Simulation summary

When Bi2O2(SO3) [P1] is calculated with r2SCAN, the hole effective mass at 36 degrees from the crystallographic c direction is 0.54 m_e, the effective mass of holes at 44° to the bc-plane normal is 1.4 m_e and the hole effective mass m_h* at 22° from the b* axis is 2.8 m_e.

When SnCu₂La₂ [Cmmm] is calculated with r2SCAN, the average Bader charge of La is 1.36 e, the average Bader charge of Cu is -0.78 e and the average Bader charge of Sn is -1.16 e.

When ZrTl₂Cl₅F [I4mm] is calculated with r2SCAN+rVV10, the in-plane electron effective mass m*_ab is 1.3 m_e and the electron effective mass along c is 7.2 m_e.

When CrGeON [P4/mmm] is calculated with r2SCAN, the interband ε_2 at 3 eV is 5.1 and the interband ε_2 at 5 eV is 10.